DFT results

| compound | space group | case | measured | method | remark | result |
|---|---|---|---|---|---|---|
| NbCoP (210) | Pnma | - | - | RPBE | - | RPBE ΔE_ads(*O) -0.68 eV; RPBE ΔE_ads(*C) 2.27 eV; RPBE adsorption energy of C relative to that of O 2.95 eV |
| tetragonal strontium hafnium oxide | - | - | SrHfO3 (cubic perovskite, Pm-3m): band gap = 6.1 eV | r²SCAN | - | calculated bandgap energy 4.7 eV |
| Li2MgPtTi2O8 (100) | P43212 | on: cation | - | r²SCAN | with the H2O split | adsorption energy for H2O bound to a cationic metal or metalloid centre -1.50 eV; adsorption energy difference (H2O minus NH3) at a metal or metalloid cation site 0.31 eV |
| Ca4As2O | Pnma | - | - | HSE06 | - | calculated smallest direct band-gap energy E_g,dir 1.38 eV; calculated band gap with SOC 1.37 eV |
| LaPd4Al (112) | P4/mmm | - | - | r²SCAN | - | work function 3.7 eV |
| Pb2PtSn3O12 | P2/c | - | - | r²SCAN+rVV10 | - | enthalpy of formation -1.4 eV atom⁻¹ |
| TeSe3O | P1 | - | - | r²SCAN+rVV10 | - | enthalpy of formation -0.2 eV atom⁻¹ |
| MnSnO4 | Cmmm | - | - | HSE06 | - | calculated smallest direct band-gap energy E_g,dir 2.37 eV; crystallographic density D_x 6.22 g/cm^3; energy above the convex hull of competing phases 60 meV per atom |